DFT results

| Crystal | Symmetry | lab value | Method | Compression modulus [GPa] |
|---|---|---|---|---|
| AlB2-type UB₂ | - | bulk modulus 216 GPa | PBEsol | 225 |
| CaNaP | P6̄2m | - | r2SCAN | 46 |
| LaThB4C2 | R-3m | - | PBEsol | 167 |
| TaCu₃Sr₂O₆ | P6₃/mcm | - | r2SCAN | 97 |
| Cu₃YCa₃O₆Cl₂ | I4mm | - | r2SCAN+rVV10 | 101 |
| Ta₂NiO₆ | P321 | - | r2SCAN+U | 226 |
| MoB₂O₆ | C2 | - | r2SCAN+U | 61 |
| Fe5Rh4Al | Amm2 | - | r2SCAN | 210 |
| SnH6C2P2O6 | P31c | - | r2SCAN+rVV10 | 14 |
| Sc5Ta2C6F2 | R-3m | - | r2SCAN | 108 |
| ZnInO₄B | Pnma | - | r2SCAN+rVV10 | 157 |
| MnMgO₃ ilmenite | - | - | r2SCAN+U | 182 |
| ThAl₂CaO₆ | P2₁/m | - | r2SCAN | 196 |
| MgVO2 | P2/m | - | r2SCAN | 177 |
| Li₂Cs₄SiAs₂Te₂ | P2/c | - | r2SCAN+rVV10 | 16 |
| Sc₂MnO₄ | Cmcm | - | r2SCAN+U | 166 |
| VCu₃Te₂S₂ | Cmm2 | - | r2SCAN+rVV10 | 44 |
| IrCa₄O₆ | R3̄c | - | r2SCAN | 121 |
| Os₂TaHf₃N | Fd3̄m | - | r2SCAN | 243 |
| ThY₁₅O₂₄ | R3̄ | - | r2SCAN | 148 |
| Zr₄HfMgN₆ | P3̄m1 | - | r2SCAN | 235 |
| FeTaSi₂ | Pbam | - | r2SCAN | 198 |
| alpha-Nb₂CuO₆ | - | - | r2SCAN | 120 |
| GaCsPo₂ | I4/mcm | - | r2SCAN | 16 |